DFT results

* silver tetrachloroaurate [#15]: r²SCAN+D3(BJ) mean nearest-neighbour (NN) separation for chlorine 2.308 Å
* CaTlInCl4 [Cm]: r2SCAN mean nearest-neighbour (NN) separation for chlorine 2.729 Å
* K2HgBr2Cl2 [C2/m]: r2SCAN mean nearest-neighbour (NN) separation for chlorine 2.460 Å, mean nearest-neighbour (NN) separation for bromine 3.021 Å